formula, space group, system, method, density of states within about 0.4 eV of the Fermi level [states/eV per atom]
La4InCl5, P-1, "neutral La vacancy (next to 4 Cl and 2 In), 30-atom cell", LDA, 0.459